Computed values

When O-vacancy defect near the interface between SiO2 and Si(001) (1.3 Å into the amorphous SiO2 from interface 1, total charge +1, reaction: Si-H-Si → Si-Si + H on a nearby anion) is calculated with r²SCAN + harmonic transition-state theory (remark: one path at one site in one model; only H's modes are counted; no tunnelling; not checked against measurements), the hydrogen-to-deuterium isotope effect on the forward reaction rate at 125 °C is 2.0 and the hydrogen-to-deuterium isotope effect on the forward reaction rate at 400 °C is 1.6.